Calculated properties

DFT (r2SCAN) predicts that the recoil ejection of F from the surface of initially clean Si(100)-p(2×2) (asymmetric dimers) with 1.7 HF/nm² added (outward normal impulse on an outermost fluorine atom bound to 1 surface silicon atom, 1.18 nm² simulation cell at 0 K) has a length of its F-Si bond to the surface (before the kick) of 1.62 Å and a Bader charge of the kicked F (before the kick) of -0.86 e.